Calculated properties

formula; case; method; distance from the Bi atom to its nearest neighbour, S (charge +5) [Å]; displacement of the Bi atom from the lattice site (charge +5) [Å]; distance from the Bi atom to its nearest neighbour, S (charge +3) [Å]; displacement of the Bi atom from the lattice site (charge +3) [Å]; distance from the Bi atom to its nearest neighbour, Cd (charge +1) [Å]; displacement of the Bi atom from the lattice site (charge +1) [Å]
zinc-blende cadmium sulfide; S-site Bi; r²SCAN; 2.57; 1.93; 2.66; 1.43; 2.83; 0.02